First-principles data

## HfZrO4 in P21, (11-1) surface
r2SCAN results
γ_surf: 1.41 J m⁻²

## BaHgTe2 in I4/mcm, #140
HSE06 results
computed Eg: 1.11 eV

## Ti2MoSi2 in P4/mbm, #127
r2SCAN results
shear modulus of elasticity: 116 GPa
elastic modulus: 288 GPa

## Ta4O9 in C2/c, #15
HSE06 results
heat of formation: -2.82 eV atom⁻¹

## Ac2ScAlO6 in R-3, #148
r2SCAN results
theoretical density: 8.20 g/cm^3
energy above the convex hull of competing phases: 3 meV per atom
atomization energy per atom: 6.88 eV atom⁻¹

## Al5CO4N in P3, #143
r2SCAN results
net magnetic moment μ: 0.00 μB/atom

## NaGaOS in Cmc2_1, #36
HSE06 results
computed Eg: 4.19 eV

## (CO2)(TeF6)2 in C2/m, #12, (10-1) surface
r2SCAN+rVV10 results
γ_surf: 0.11 J m⁻²

## MnFe3Al2 in Cmmm, #65
r2SCAN results
shear modulus of elasticity: 66 GPa
elastic modulus: 170 GPa

## Na2W2O7 in Cmce, #64
evGW0 from r2SCAN results
minimum vertical QP gap in eigenvalue-only self-consistent GW with fixed W (evGW0): 6.75 eV

## TmV17B36 in P6/mmm, #191
PBEsol results
K0: 292 GPa

## BeCN2 in Cmc2_1, #36, interstitial hydrogen atom (H_i)
r2SCAN, against HSE06's band edges results
E_f(H_i⁺) at the VBM referenced to H2(g): -0.44 eV